Simulation summary

With HSE06 hybrid DFT, we obtain for C4H5F2NO2 [P21/c] a calculated band gap of 7.21 eV.
Calculations on Sc8P3Te3S [R-3m] with r2SCAN meta-GGA yield an interband ε2 (3 eV) of 8.9 and an interband ε2 (5 eV) of 8.5.